First-principles data

* C₁₂H₁₀BiCl₃N₂ in P1̄: r2SCAN+rVV10 shifted to the HSE06 gap refractive index at long wavelengths 1.99, electronic permittivity 3.95, refractive index at 589 nm 2.11, birefringence at long wavelengths 0.475, birefringence at 589 nm 0.656, Abbe number 8.7
* Li2C2O2N8·4H2O in P-1: r2SCAN+rVV10 shifted to the HSE06 gap refractive index at long wavelengths 1.71, electronic permittivity 2.92, refractive index at 589 nm 1.75, birefringence at long wavelengths 0.375, birefringence at 589 nm 0.421, Abbe number 25
* Na₂Al₂O(BO₃)₂ in P3̄1c: r2SCAN shifted to the HSE06 gap refractive index at long wavelengths 1.53, electronic permittivity 2.34, refractive index at 589 nm 1.54, birefringence at long wavelengths 0.054, birefringence at 589 nm 0.056, Abbe number 68
* Ag₆ZnF₈ in R3̄: r2SCAN shifted to the HSE06 gap refractive index at long wavelengths 1.85, electronic permittivity 3.41, refractive index at 589 nm 1.91, birefringence at long wavelengths 0.051, birefringence at 589 nm 0.062, onset of direct absorption at 1 per μm 2.61 eV
* AgCuCrF6 in C2/c: r2SCAN+U shifted to the HSE06 gap refractive index at long wavelengths 1.60, electronic permittivity 2.57, refractive index at 589 nm 1.64, birefringence at long wavelengths 0.081, birefringence at 589 nm 0.110, Abbe number 17
* barium cerium(IV) phosphate (BaCe(PO₄)₂) in C2/c: r2SCAN shifted to the HSE06 gap refractive index at long wavelengths 1.91, electronic permittivity 3.64, refractive index at 589 nm 2.00, birefringence at long wavelengths 0.105, birefringence at 589 nm 0.148, Abbe number 11
* (NH₄)₂Fe₃(P₂O₇)₂·2H₂O in P2₁/c: r2SCAN+U+rVV10 shifted to the HSE06 gap refractive index at long wavelengths 1.63, electronic permittivity 2.66, refractive index at 589 nm 1.65, birefringence at long wavelengths 0.011, birefringence at 589 nm 0.011, Abbe number 62
* Sr5Al3F19 in I4/m: r2SCAN shifted to the HSE06 gap refractive index at long wavelengths 1.45, electronic permittivity 2.09, refractive index at 589 nm 1.45, birefringence at long wavelengths 0.008, birefringence at 589 nm 0.008, Abbe number 120